Computed values

Calculations on Ag on the Au site (Ag_Au) in B11 AuTi in No. 129 (1-in-16 replacement) with MS0 (remark: doubtful: it includes the strain energy of another functional's geometry) yield a substitutional energy of 0.84 eV. With r2SCAN+SOC, we obtain for Nb substituting for Ta in YTaGe in I4/mmm (1 in 10) (remark: doubtful: it includes the strain energy of another functional's geometry) a substitutional energy of -0.18 eV. With rVV10, we obtain for Sc on the Hf site (Sc_Hf) (site 2 of 2) in Pt2Hf2S3Se5 in No. 156 (1-in-8 replacement) a substitutional energy of -0.40 eV. Calculations on Cl substituting for S in 2H-NbS2 in P63/mmc (1 in 16) with MS-B86bl (remark: doubtful: it includes the strain energy of another functional's geometry) yield a substitutional energy of -0.75 eV. Calculations on Zr substituting for Hf in ScHf2Co4Si4 in C2/m (1 in 6) with PET-OMAD-S (machine-learned potential) yield a substitutional energy of -0.03 eV. Calculations on Na on the Cd site (Na_Cd) in CdSiP2 in No. 122 (1-in-8 replacement) with PBEsol yield a substitutional energy of 1.12 eV. Calculations on Au on the Pt site (Au_Pt) in AlPt3 in No. 221 (1-in-24 replacement) with r2SCAN yield a substitutional energy of 0.67 eV. With HSE06+D3(BJ), we obtain for In on the Si site (In_Si) in SiBiSe3 in No. 148 (1-in-6 replacement) (remark: doubtful: it includes the strain energy of another functional's geometry) a substitutional energy of 0.94 eV. Calculations on Re substituting for Hf in HfO2 in P42/nmc (1 in 16) with r2SCAN (remark: doubtful: two programs disagree under PBEsol) yield a substitutional energy of 8.52 eV. Calculations on Hf substituting for Sc in Sc2FeCo3 in R-3m (1 in 8) with PBEsol yield a substitutional energy of -0.13 eV. With r2SCAN+D3(BJ), we obtain for Bi substituting for Hf in HfPtSi in Pnma (1 in 8) a substitutional energy of 4.92 eV. Calculations on S substituting for Se in LaPd4Se2 in P42/mnm (1 in 8) with SCAN (remark: doubtful: it includes the strain energy of another functional's geometry) yield a substitutional energy of -0.06 eV.